Formula & Symmetry & Method & Result & experiment \\
\hline
Ag2 As4 Si1 Zn3 & P$\bar{1}$, #2 & r²SCAN+rVV10 & mass density 6.05 g/cm3; formation energy with respect to competing phases 76 meV per atom; crystal binding energy relative to isolated atoms 2.96 eV/atom; DOS(E$_{F}$) 0.22 per eV per atom & - \\
O2 Zr1 & P$\bar{6}$2m, #189 & r2SCAN & mass density 6.83 g/cm3; formation energy with respect to competing phases 121 meV per atom; crystal binding energy relative to isolated atoms 7.41 eV/atom & O2 Zr1 (monoclinic, P21/c): cohesive energy = 7.63 eV per atom (atomization enthalpy at 298 K, thermochemical cycle); O2 Zr1 (phase not stated): density = 5.76 g/cm³ \\
Cu1 Ga1 Si2 & Imm2, #44 & r2SCAN & mass density 4.41 g/cm3; formation energy with respect to competing phases 195 meV per atom; crystal binding energy relative to isolated atoms 3.88 eV/atom; DOS(E$_{F}$) 0.14 per eV per atom & - \\
Ga1 N6 Ta3 & R$\bar{3}$, #148 & r2SCAN & mass density 10.25 g/cm3; crystal binding energy relative to isolated atoms 6.57 eV/atom & - \\
Ba1 N1 Ni1 & P4$_{2}$/mmc, #131 & r2SCAN & mass density 6.27 g/cm3; formation energy with respect to competing phases 79 meV per atom; DOS(E$_{F}$) 0.43 per eV per atom & - \\
F3 Li1 O1 V1 & P$\bar{1}$, #2 & r²SCAN+U+rVV10 & mass density 2.89 g/cm3; formation energy with respect to competing phases 142 meV per atom; DOS(E$_{F}$) 0.33 per eV per atom & - \\
B4 O11 Sc2 Sr2 & P$\bar{1}$, #2 & r2SCAN & mass density 3.88 g/cm3; formation energy with respect to competing phases 57 meV per atom; crystal binding energy relative to isolated atoms 6.65 eV/atom & - \\
CaRu2 & Fd-3m & r2SCAN & mass density 7.49 g/cm3; crystal binding energy relative to isolated atoms 4.79 eV/atom; DOS(E$_{F}$) 0.864 per eV per atom & - \\